Calculated properties

* monoclinic ScCu3In2O6 (#12): LDA (remark: doubtful: it includes the strain energy of another functional's geometry) formation energy from the elements -1.76 eV per atom
* LaAlS3 (I-4m2): PBE+D3(BJ) formation energy from the elements -1.59 eV per atom
* V4GeS8 (F-43m): r2SCAN (remark: doubtful: it includes the strain energy of another functional's geometry) formation energy from the elements -1.03 eV per atom
* orthorhombic ordered Cd0.5Hg0.5HF (#65): rev-vdW-DF2 formation energy from the elements -0.69 eV per atom
* PtPdNi2Si4 (Pm): PBE (remark: doubtful: it includes the strain energy of another functional's geometry) formation energy from the elements -0.53 eV per atom
* trigonal AgAuI2 (#156): PET-OMat-S+D3(BJ) (machine-learned potential) formation energy from the elements -0.24 eV per atom
* orthorhombic BaTaInSi2 (#65): PBE formation energy from the elements -0.03 eV per atom
* hexagonal TiMo3Te8 (#187): r2SCAN+rVV10 formation energy from the elements -0.40 eV per atom